InSn2S4 in Cmmm by r²SCAN+rVV10 -> plasma frequency along a 3.63 eV, plasma frequency along b 4.16 eV, plasma frequency along c 3.74 eV, highest plasma frequency of any direction 4.16 eV
orthorhombic Sc$_{5}$Ga$_{2}$Bi$_{2}$ in Cmce by r²SCAN+rVV10 -> plasma frequency along a 0.66 eV, plasma frequency along b 1.14 eV, plasma frequency along c 1.29 eV, highest plasma frequency of any direction 1.29 eV
trigonal CaAg$_{6}$Ge$_{2}$ in P$\bar{3}$m1 by r²SCAN+rVV10 -> plasma frequency along a 5.48 eV, plasma frequency along b 5.48 eV, plasma frequency along c 2.17 eV, highest plasma frequency of any direction 5.48 eV
Y5Si2Bi2 in Cmce by r²SCAN+rVV10 -> plasma frequency along a 1.20 eV, plasma frequency along b 2.17 eV, plasma frequency along c 2.06 eV, highest plasma frequency of any direction 2.17 eV
CaIn4 in C2/m by r²SCAN+rVV10 -> plasma frequency along a 2.90 eV, plasma frequency along b 3.95 eV, plasma frequency along c 3.61 eV, highest plasma frequency of any direction 3.95 eV
rhombohedral MgB in R$\bar{3}$m by r²SCAN+rVV10 -> plasma frequency along a 6.15 eV, plasma frequency along b 6.15 eV, plasma frequency along c 5.00 eV, highest plasma frequency of any direction 6.15 eV
trigonal NaSn$_{4}$Se$_{8}$ in P$\bar{3}$m1 by r²SCAN+rVV10 -> plasma frequency along a 2.92 eV, plasma frequency along b 2.92 eV, plasma frequency along c 0.59 eV, highest plasma frequency of any direction 2.92 eV
trigonal InSn$_{2}$Te$_{3}$ in P$\bar{3}$m1 by r²SCAN+rVV10 -> plasma frequency along a 3.67 eV, plasma frequency along b 3.67 eV, plasma frequency along c 4.24 eV, highest plasma frequency of any direction 4.24 eV
monoclinic Cs$_{2}$Hf$_{3}$Se$_{6}$ in C2/m by r²SCAN+rVV10 -> plasma frequency along a 3.71 eV, plasma frequency along b 3.73 eV, plasma frequency along c 1.11 eV, highest plasma frequency of any direction 3.73 eV
orthorhombic Au$_{4}$HgIn$_{3}$ in Pmm2 by r²SCAN+rVV10 -> plasma frequency along a 6.42 eV, plasma frequency along b 7.36 eV, plasma frequency along c 6.43 eV, highest plasma frequency of any direction 7.36 eV
tetragonal ZrRhCu$_{2}$ in I4/mmm by r²SCAN+rVV10 -> plasma frequency along a 5.14 eV, plasma frequency along b 5.14 eV, plasma frequency along c 3.83 eV, highest plasma frequency of any direction 5.14 eV
cubic NbAl$_{3}$ in Pm$\bar{3}$m by r²SCAN+rVV10 -> plasma frequency along a 5.76 eV, plasma frequency along b 5.76 eV, plasma frequency along c 5.76 eV, highest plasma frequency of any direction 5.76 eV